Calculated properties

Q: What does RPBE ΔSCF on r2SCAN+rVV10 geometries give for a Ga atom (bonded to 3 Cl, and to Si of the surface) of intact adsorbed GaCl3 on bare NiSi(010), in the setting Pnma, whose b is the shortest axis (coverage 0.89 per nm²) (remark: its lab check passed, but had no case like this; the thin slab distorts; the surface is metastable, as it has a lower form; partly dissociated, with a bond stretched by over 18%; its calibration, in a metal, may not carry over; at best metastable, as a reacted form is lower)?
A: The Ga 2p3/2 core-level binding energy (CLBE, Fermi-level reference, aligned to one measured peak) is 1117.36 eV.

Task: estimate the PBEsol ΔSCF on r2SCAN+rVV10 geometries result for a surface Ga atom (bonded to 3 O, and to Cl of the adsorbate; 0.1 Å below the adsorbate-free surface's top heavy atom; one of 2 alike) beside reacted MoO2Cl2 (split into ClMoO2 (on Ga and O) and Cl (on Ga)) on bare β-Ga2O3(010) (coverage 0.73 per nm²) (remark: its lab check passed, but had no case like this; the surface is metastable, as it has a lower form; its calibration, in a metal, may not carry over; other products may be lower).
Answer: Ga 2p3/2 BE (vs. E_vac of the adsorbate-free surface, one-point calibration to experiment) 1123.53 eV

Q: What does r2SCAN ΔSCF on r2SCAN+rVV10 geometries give for a surface Ga atom (bonded to 3 N, and to Cl of the adsorbate; level with the adsorbate-free surface's top heavy atom; one of 2 alike) beside intact adsorbed ZrCl4 on pristine GaN(10-10) (coverage 1.01 per nm²) (remark: its lab check passed, but had no case like this; its calibration, in a metal, may not carry over)?
A: The Ga 2p3/2 BE (vs. E_vac of the adsorbate-free surface, one-point calibration to experiment) is 1121.94 eV.

Task: estimate the HSE06 ΔSCF on r2SCAN+rVV10 geometries result for a surface Ga atom (bonded to 3 As, and to As of the adsorbate; 0.5 Å below the adsorbate-free surface's top heavy atom) beside intact adsorbed AsH3 on pristine GaAs(110) (coverage 0.74 per nm²) (remark: its lab check passed, but had no case like this; its calibration, in a metal, may not carry over).
Answer: Ga 2p3/2 BE (vs. E_vac of the adsorbate-free surface, one-point calibration to experiment) 1122.01 eV

Task: estimate the PBEsol ΔSCF on r2SCAN+rVV10 geometries result for a Ga atom (in ClGa; bonded to Cl, and to 3 Rh of the surface) of reacted GaCl3 (split into ClGa (on Rh) and 2 × Cl (on Rh)) on bare Rh(111) slab (coverage 1.01 per nm²) (remark: its lab check passed, but had no case like this; its calibration, in a metal, may not carry over; other products may be lower).
Answer: Ga 2p3/2 core-level binding energy (CLBE, Fermi-level reference, aligned to one measured peak) 1116.39 eV

Task: estimate the HSE06 ΔSCF on r2SCAN+rVV10 geometries result for a surface Ga atom (bonded to 3 O, and to N of the adsorbate; 1.1 Å below the adsorbate-free surface's top heavy atom) beside the adsorbed product of the step O-Hf(NEtMe)3* + H2O → O-Hf(NEtMe)2(OH)* + HNEtMe (earlier: Hf(NEtMe)4 binds at O-H and loses NEtMe as HNEtMe) on OH-terminated amorphous InGaZnO4 (6.9 OH nm⁻²) (coverage 0.86 per nm²) (remark: its lab check passed, but had no case like this; one small patch, and a learned potential made the glass; the surface is metastable, as it has a lower form; its calibration, in a metal, may not carry over; the product may have lower forms).
Answer: Ga 2p3/2 BE (vs. E_vac of the adsorbate-free surface, one-point calibration to experiment) 1122.04 eV

Q: What does HSE06 ΔSCF on r2SCAN+rVV10 geometries give for a Ga atom (bonded to 3 N, and to O of the surface) of intact adsorbed Ga(NMe2)3 on hydroxyl-terminated α-Al2O3(0001) at a bridging OH coverage of 15.3 nm⁻² (coverage 0.73 per nm²) (remark: its lab check passed, but had no case like this; its calibration, in a metal, may not carry over)?
A: The Ga 2p3/2 BE (vs. E_vac of the adsorbate-free surface, one-point calibration to experiment) is 1121.62 eV.

Task: estimate the PBEsol ΔSCF on r2SCAN+rVV10 geometries result for a surface Ga atom (bonded to 3 As, and to P of the adsorbate; 0.6 Å below the adsorbate-free surface's top heavy atom) beside intact adsorbed PH3 on pristine In0.5Ga0.5As(110) (coverage 0.69 per nm²) (remark: its lab check passed, but had no case like this; the alloy is an ordered stand-in; its calibration, in a metal, may not carry over).
Answer: Ga 2p3/2 BE (vs. E_vac of the adsorbate-free surface, one-point calibration to experiment) 1121.70 eV